Calculated properties

| formula | symmetry | functional | remark | N(E) within ~0.4 eV of EF [states/eV per atom] |
|---|---|---|---|---|
| HfSnS3Te | P3m1 | r²SCAN+rVV10 | doubtful | 0.217 |
| CaPdIn5 | P4/mmm | PBEsol | - | 0.351 |